DFT results

With PBEsol, we obtain for monoclinic La4IrO7 in C2/m, No. 12 (-1.5% uniaxial strain along [010]) a density of states within about 0.4 eV of the Fermi level of 0.166 states/eV per atom, an energy relative to the unstrained cell of 2.852 meV/atom and a uniaxial stress, positive in tension of -3.872 GPa.

With MN15-L, we obtain for trigonal Al3B3Sb4As2 in P3m1, No. 156 (-2.4% biaxial strain in the (0001) plane, other dimensions held) a density of states within about 0.4 eV of the Fermi level of 0.115 states/eV per atom.

With N12, we obtain for rhombohedral Ta6Pd7 in R-3m, No. 166 a density of states within about 0.4 eV of the Fermi level of 0.982 states/eV per atom.

With r2SCAN, we obtain for TiNbC in R3m (on the lattice of HfTiC) a density of states within about 0.4 eV of the Fermi level of 0.810 states/eV per atom.

In the lab, Mn3Pd5 (orthorhombic, Cmmm) shows an ordered moment of 4.2 μB (powder, for Mn, one of two inequivalent Mn sites, neutron diffraction). Calculations on tetragonal Mn3Pd5 in P4/mmm, No. 123 (spins alternating (110) planes) with PBEsol yield a density of states within about 0.4 eV of the Fermi level of 0.494 states/eV per atom, a largest spin moment on one atom of 3.645 μB and an energy relative to the ferromagnetic start of -292.4 meV per Mn atom.

With WC, we obtain for monoclinic Fe2Co7Ni3 in Cm, No. 8 a density of states within about 0.4 eV of the Fermi level of 1.032 states/eV per atom, a spin polarisation near the Fermi level of -53.94 % and a largest spin moment on one atom of 2.538 μB.

With HSE06, we obtain for hexagonal Pt6HfGe4 in P-6m2, No. 187 a density of states within about 0.4 eV of the Fermi level of 0.244 states/eV per atom.

With HSE06, we obtain for trigonal AuNiF6 in P-3, No. 147 a density of states within about 0.4 eV of the Fermi level of 0.142 states/eV per atom, a spin polarisation near the Fermi level of -99.83 % and a largest spin moment on one atom of 1.735 μB.

Calculations on trigonal Sn4S6SeTe in P3m1, No. 156 with r2SCAN+rVV10 yield a density of states within about 0.4 eV of the Fermi level of 0.149 states/eV per atom.

With r2SCAN, we obtain for monoclinic Sc5GeSeS4 in C2/m, No. 12 (+3.6% biaxial strain in the (010) plane, other dimensions held) a density of states within about 0.4 eV of the Fermi level of 0.252 states/eV per atom, an energy relative to the unstrained cell of 29.35 meV/atom and a mean in-plane stress, positive in tension of 5.854 GPa.

Calculations on rhombohedral SrCaIr3Rh in R-3m, No. 166 with HSE06 yield a density of states within about 0.4 eV of the Fermi level of 0.540 states/eV per atom.

With LDA, we obtain for ZrB12 in Fm-3m (+2.4% biaxial strain in the (111) plane) a density of states within about 0.4 eV of the Fermi level of 0.106 states/eV per atom.